DFT results

crystal; symmetry; functional; shear modulus μ [GPa]; elastic modulus [GPa]; Poisson's ratio ν; ρ_calc [g/cm^3]; hydrostatic bulk modulus [GPa]; universal anisotropy
Ba2SrAl2Sn2; Immm; DFT (r2SCAN); 21.7; 53.5; 0.23; 4.46; 33.0; 0.42